First-principles data

Calculations on one impact of a neutral 50 eV Ar atom on (100)-oriented Si slab with a 2×1 reconstruction and every dimer atom singly terminated by Cl (incident along the normal, aimed at a point 0.1 Å from the highest atom, which is Cl, on a line that passes 0.10 Å from Cl 1.9 Å above the top and 0.67 Å from Si at the top, slab at 0 K, at the moment of the greatest force on the projectile) with r2SCAN molecular dynamics (remark: one trajectory, not a mean) yield a force on the incident particle of 77.2 eV/Å, a projectile–Cl nearest-neighbor distance of 1.35 Å, an instantaneous penetration depth of the projectile from the topmost host atom (negative above it) of -3.05 Å and a projectile kinetic energy of 12.78 eV.

With r2SCAN molecular dynamics, we obtain for one impact of a neutral 8 eV He atom on clean W(100) surface (incident along the normal, on a line that passes 1.21 Å from W at the top and 1.58 Å from W at the top, slab at 0 K, at the moment of the greatest force on the projectile) (remark: one trajectory, not a mean) a force on the incident particle of 15.8 eV/Å, a projectile–W nearest-neighbor distance of 1.36 Å, an instantaneous penetration depth of the projectile from the topmost host atom (negative above it) of -0.45 Å and a projectile kinetic energy of 0.46 eV.